DFT results

AlAu₂Hf in No. 194 by BEEF-vdW -> average DOS within approximately ±0.2 eV of the Fermi level 0.455 states/eV per atom
Al₅Ni₂Co₂Ir(1 1 0) slab in No. 99, thickness t = 6.1 Å by PBEsol -> net spin moment 0.0 μ_B/atom